Computed values

[DFT-r2SCAN] Ga3N2P (P31m), (10-10) face, 5.1 Å film: calculated Eg = 1.38 eV
[DFT-HSE06] CaGa4 (I4/mmm), (100) face, 13.0 Å film: workfunction = 3.89 eV
[DFT-r2SCAN] Ba2In4GeSn3 (P-4m2), neutral In vacancy (site 3 of 3), 30-atom cell, from the pure elements: formation energy E_f = 0.77 eV
[r²SCAN+D3(BJ)] SrAu2P (I-4m2): near-Fermi-level density of states (DOS, window half-width ≈ 0.4 eV) = 0.393 states/eV per atom